DFT results

[DFT (PBEsol)] Sc₂TiN₃ (scandium titanium nitride) (Immm, no. 71): λ = 0.368, electron mean free path at 300 K = 9.069 nm
[DFT (r2SCAN)] Y-Cu-Sn compound YCu₂Sn (Fm3̄m, no. 225): λ = 0.358, electron mean free path at 300 K = 10.07 nm